{"compound": "Hf2PdN", "space_group": "P63/mmc", "method": "mBEEF", "volume [Å³/atom]": 14.8}
{"compound": "4H-Cu", "space_group": "P63/mmc", "method": "HSEsol", "density of states within about 0.2 eV of the Fermi level [states/eV per atom]": 0.229}